1. solid phase of V(C$_5$H$_5$)$_2$F, crystalline molecular solid, P2/c symmetry, primitive-cell Z = 4: rev-vdW-DF2 mean distance between bonded vanadium and fluorine atoms 1.927 Å, mean distance between bonded vanadium and carbon atoms 2.286 Å, shortest non-bonded F...H distance between molecules 2.19 Å, shortest non-bonded C...H distance between molecules 2.79 Å, shortest intermolecular C···C distance 3.41 Å, shortest non-bonded V...C distance between molecules 3.95 Å
2. hydroxyl-covered wurtzite-type ZnO(0001) bearing 5.6 bridge-bonded OH groups per square nanometer, surface Zn atom (bonded to 3 O, and to O of the adsorbate; 1.3 Å below the adsorbate-free surface's top heavy atom) beside intact adsorbed H2O, coverage = 0.92/nm2: PBEsol ΔSCF on r2SCAN+rVV10 geometries (remark: the slab has an unscreened polarization field; the slab's own field lowers the top's lines by roughly 0.2 eV against the substrate's; its calibration, in a metal, may not carry over; a bond of the surface opens) E$_B$(Zn 2p3/2) (adsorbate-free surface E$_{vac}$ = 0, calibrated to one experimental line) 1024.40 eV
3. clean (110) surface of molybdenum, C atom (bonded to 2 H, N and C; one of 6 alike) of intact adsorbed Ta(NtBu)(NEt2)3, coverage = 0.65/nm2: PBEsol ΔSCF on r2SCAN+rVV10 geometries (remark: its lab check passed, but had no case like this) BE(C 1s) relative to the Fermi edge with single-line experimental calibration 285.43 eV
4. ZnInGaO$_4$ (space group R3m), As atom occupying a Ga lattice site, ordered approximant, net defect charge +2 e, 1×10²⁶ defects/m³, e-ph scattering omitted: HSE06 (partly with r2SCAN force constants) + T-matrix and Boltzmann transport (remark: the same calculation in r2SCAN missed its lab check on dopants that give free carriers; the real, disordered material conducts heat much less well) mean rate of pure mass-difference scattering of phonons by defects at 1.5 THz 0.0029 ns⁻¹